DFT results

| Crystal | Space group | System | Method | Remark | net spin magnetisation per cell [Bohr magnetons] | Largest atomic spin magnetic moment [Bohr magnetons] |
|---|---|---|---|---|---|---|
| In2NP | R3m | neutral In vacancy (next to 4 P), 32-atom cell | PBE | doubtful | 0.481 | 0.086 |
| HfSnSSe3 | P3m1 | Br substituting for Se (site 2 of 3), 8.33% Br | LDA | doubtful | 0.017 | 0.003 |
| trigonal W3MoSe4Te4 | P3m1, No. 156 | neutral W vacancy defect (next to 6 Se), 36-atom host supercell | r2SCAN | doubtful: the moment doesn't fit the electron count, so bands are partly filled on this k-mesh | 0.884 | 0.081 |
| orthorhombic Li2PNO2 | Cmc2_1, No. 36 | C on the N site, 25% C doping | r2SCAN+D4 | - | 1 | 0.373 |
| monoclinic Zn2GaAl3O8 | Cm, No. 8 | neutral Al vacancy defect (site 2 of 3), 28-atom host supercell | r2SCAN | - | 2.999 | 0.313 |
| orthorhombic TiSi3O8 | Immm, No. 71 | As on the O site (site 2 of 3), sublattice concentration 1/24 | r2SCAN+rVV10 | - | 1 | 0.412 |
| orthorhombic TaNbO5 | Pmn2_1, No. 31 | N on the O site (next to 2 Ta), 5% N doping | LDA | - | 0.999 | 0.498 |
| MgCd2ZnO4 | Pm | neutral Cd vacancy (site 1 of 2), 32-atom cell | PBE+D3(BJ) | - | 1.998 | 0.288 |
| rhombohedral Al2PAs | R3m, No. 160 | Cd on the Al site (next to 4 As), sublattice concentration 1/16 | revPBE+D3(BJ) | doubtful: the moment doesn't fit the electron count, so bands are partly filled on this k-mesh | 0.555 | 0.131 |
| orthorhombic ZnGaAlO4 | Imma, No. 74 | In on the Zn site, sublattice concentration 1/4 | mBJ | doubtful | 0.254 | 0.098 |
| orthorhombic GeSi11 | Pmm2, No. 25 | neutral Si vacancy defect (site 3 of 7), 24-atom host supercell | HSE06 | doubtful | 0.500 | 0.044 |
| rhombohedral Ga2CS | R3m, No. 160 | neutral Ga vacancy defect (3-fold site), 28-atom host supercell | LDA | - | 2.946 | 0.761 |